Compound  Space group  Case  Functional  Result
monoclinic MgCdZnO₃  Cm, no. 8  +3% [001] uniaxial strain  LDA  average volume per atom 12.9 Å^3/atom
BaGeO₂  -  ultrathin sheet  HSE06  theoretical direct gap Eg,dir 2.781 eV
hexagonal Fe₃SSe₂  P6̄m2, no. 187  -1.6% [11̄00] uniaxial strain  GGA-PBE  D(E) averaged from about 0.4 eV below to about 0.4 eV above EF 1.126 states/eV per atom; spin polarization P close to the Fermi level -40.91 %; maximum atom-resolved spin moment 2.657 μB; strain energy 0.844 meV per atom; uniaxial stress (tension positive) -1.175 GPa
monoclinic Ag₂TeO₃  C2/m, no. 12  -3% uniaxial deformation along [100], cell otherwise fixed  GGA-PBE  electron effective mass m* 0.87 m_e